DFT results

When RuTe2 (#205) is calculated with HSE06, the calculated minimum direct band gap is 1.02 eV. When Mn3SbO8 (#113) is calculated with r²SCAN+U, the formation enthalpy is -1.82 eV atom⁻¹. We ran r²SCAN+rVV10 on Rb3AuTe (Cmcm) and found that its average volume per atom is 43.1 Å³/atom. We ran r²SCAN+rVV10 on BiScCl6 (P-6) and found that its net magnetic moment μ is 0.00 μB/atom.